compound; case; functional; remark; result
cesium–bismuth neutral-atom pair in isolation; most stable electronic state found, E = 0 for the dissociated atoms; scalar-relativistic MP2; not checked against measurements; "interaction energy at a separation of 1 Å 409.5 eV; interaction energy at a separation of 1.1 Å 269.3 eV"
chromium–copper neutral-atom pair in isolation; most stable electronic state found, E = 0 for the dissociated atoms; scalar-relativistic r2SCAN; not checked against measurements; "interaction energy at a separation of 0.25 Å 7558.7 eV; interaction energy at a separation of 0.3 Å 4876.5 eV; interaction energy at a separation of 0.35 Å 3323.7 eV; interaction energy at a separation of 0.4 Å 2364.0 eV; interaction energy at a separation of 0.45 Å 1646.1 eV; interaction energy at a separation of 0.5 Å 1150.3 eV"
lithium–zirconium neutral-atom pair in isolation; most stable electronic state found, E = 0 for the dissociated atoms; scalar-relativistic PBE0; not checked against measurements; "interaction energy at a separation of 1.4 Å 5.660 eV; interaction energy at a separation of 1.5 Å 3.915 eV; interaction energy at a separation of 1.6 Å 2.793 eV; interaction energy at a separation of 1.8 Å 1.386 eV; interaction energy at a separation of 2 Å 0.366 eV; interaction energy at a separation of 2.2 Å -0.256 eV"
xenon–tantalum neutral-atom pair in isolation; most stable electronic state found, E = 0 for the dissociated atoms; scalar-relativistic ωB97M-V; "not checked against measurements; lacks spin-orbit coupling, which matters here"; "interaction energy at a separation of 2 Å 7.295 eV; interaction energy at a separation of 2.2 Å 3.420 eV; interaction energy at a separation of 2.4 Å 1.610 eV; interaction energy at a separation of 2.6 Å 0.786 eV; interaction energy at a separation of 2.8 Å 0.408 eV; interaction energy at a separation of 3 Å 0.219 eV"